{"compound": "Ca3Ga2P4", "space_group": "Pnnm", "method": "HSE06", "calculated band gap [eV]": 1.34}
{"compound": "Cl6CsRb2Sc", "space_group": "P21/c", "method": "HSE06", "calculated band gap [eV]": 5.67}